Calculated properties

Within PBEsol, with HSE06's band energies, PbCl2-type BaBrCl (Pnma, No. 62) is found to have an acoustic phonons' share of the electrons' resistance, to the nearest 5% of 0.00 %, a momentum relaxation time of electrons of 6 fs, an electron mobility from full matrix elements, along the best axis of 16 cm²/(V s), a size of the Seebeck coefficient with 10¹⁸ electrons per cm³, by that model of 420 μV/K, an electrons' density-of-states mass on HSE06's bands of 0.61 mₑ and an acoustic phonons' share of the holes' resistance, to the nearest 5% of 0.00 %.
Cu2SiS3 (P21/c, No. 14) was studied in PBEsol, at 300 K with vibrations, where its volume at 300 K with vibrations by PBEsol equals 18.04 Å³ per atom.
B20 OsSi was studied in DFT (r2SCAN), where its density equals 13.46 g/cm³, its energy above competing phases equals -2 meV/atom and its cohesive energy equals 6.73 eV/atom. In experiments on it, the density is 13.71 g/cm³ (FeSi type).
Within HSEsol, Rb2SnO2 (P212121) is found to have a static dielectric constant of 9.
Within r2SCAN+U with independent particles and HSE06's gap, at 589 nm, Ni2InSbO6 (R3, No. 146) (gap: HSE06, wavelength: 589, thickness: 500) is found to have a refractive index at 589 nm, if that lies below the direct gap of 2.087 and a birefringence at 589 nm, if that lies below the direct gap of 0.027.
Within DFT (r2SCAN), inverse trirutile Cr2WO6 (remark: without scattering by spins) is found to have a lattice thermal conductivity along a at 300 K by the Boltzmann equation in r2SCAN of 23.54 W/(m K), a lattice thermal conductivity along b at 300 K by the Boltzmann equation in r2SCAN of 23.54 W/(m K), a lattice thermal conductivity along c at 300 K by the Boltzmann equation in r2SCAN of 24.44 W/(m K), a mean lattice thermal conductivity with one isotope of each element at 300 K by the Boltzmann equation in r2SCAN of 24.14 W/(m K) and a lattice thermal conductivity in its best direction at 300 K by the Boltzmann equation in r2SCAN of 24.44 W/(m K).
Sr7Tl3N2 (Cmmm) was studied in DFT (r2SCAN), where its formation energy equals -0.6 eV/atom.
The (0001) surface of B6As (R-3m) was studied in DFT (r2SCAN) (remark: may be polar), where its surface energy equals 2.9 J/m2.